Simulation summary

## rhombohedral InZnScO4 (No. 160)
SevenNet-l3i5+D3(BJ) (machine-learned potential) results
elastic constant C44: 48.18 GPa
VRH Poisson's ratio: 0.346
longitudinal sound speed in the polycrystalline material: 6.284 km s⁻¹
polycrystalline transverse sound velocity: 3.047 km s⁻¹
Debye temperature from elastic constants: 435.3 K

## rhombohedral ordered Si0.5Ge0.1Sn0.4 (No. 160)
PET-OMat-S (machine-learned potential) results
elastic constant C44: 32.67 GPa
VRH Poisson's ratio: 0.229
empirical Vickers hardness estimate: 5.491 GPa

## hexagonal ordered W0.5Mo0.5Se2 (No. 187)
r2SCAN+D3(BJ) results
elastic constant C44: 16.91 GPa
VRH Poisson's ratio: 0.210

## hexagonal ordered Ta0.5Nb1.5VN3 (No. 189)
PET-OMAD-S (machine-learned potential) results
elastic constant C44: 196.8 GPa
VRH Poisson's ratio: 0.226
longitudinal sound speed in the polycrystalline material: 8.013 km s⁻¹
polycrystalline transverse sound velocity: 4.766 km s⁻¹
Debye temperature from elastic constants: 730.2 K

## trigonal MgSiN2 (magnesium silicon nitride) (No. 156)
PET-OMAD-S (machine-learned potential) results
elastic constant C44: 64.63 GPa

## Sn2GeSi (R3m)
PET-OMAD-S (machine-learned potential) results
elastic constant C44: 24.18 GPa
VRH Poisson's ratio: 0.282
empirical Vickers hardness estimate: 4.137 GPa
longitudinal sound speed in the polycrystalline material: 4.224 km s⁻¹
polycrystalline transverse sound velocity: 2.325 km s⁻¹
Debye temperature from elastic constants: 255.0 K

## tetragonal Ga2InSb3 (No. 119)
PET-OMat-S (machine-learned potential) results
elastic constant C44: 30.14 GPa
VRH Poisson's ratio: 0.263
empirical Vickers hardness estimate: 3.417 GPa
longitudinal sound speed in the polycrystalline material: 3.631 km s⁻¹
polycrystalline transverse sound velocity: 2.059 km s⁻¹
Debye temperature from elastic constants: 214.4 K

## hexagonal Cu9Ni (No. 187)
PET-OMat-S (machine-learned potential) results
elastic constant C44: 42.52 GPa
VRH Poisson's ratio: 0.343

## Sc4InN5 (I4/m)
PET-OMat-S (machine-learned potential) results
elastic constant C44: 143.9 GPa
VRH Poisson's ratio: 0.215
longitudinal sound speed in the polycrystalline material: 8.336 km s⁻¹
polycrystalline transverse sound velocity: 5.024 km s⁻¹
Debye temperature from elastic constants: 725.9 K

## tetragonal CoCuLaGe2 (No. 119)
PET-OMat-S (machine-learned potential) results
elastic constant C44: 61.23 GPa

## rhombohedral GeSi13 (No. 160)
MACE-MPA-0 (machine-learned potential) results
elastic constant C44: 42.12 GPa
VRH Poisson's ratio: 0.261
empirical Vickers hardness estimate: 7.288 GPa

## Cd4S2SeTe (R3m)
MACE-MPA-0 (machine-learned potential) results
elastic constant C44: 11.81 GPa

## trigonal HfSiC2 (No. 156)
SevenNet-0 (machine-learned potential) results
elastic constant C44: 56.11 GPa
VRH Poisson's ratio: 0.342
longitudinal sound speed in the polycrystalline material: 6.237 km s⁻¹
polycrystalline transverse sound velocity: 3.059 km s⁻¹
Debye temperature from elastic constants: 436.1 K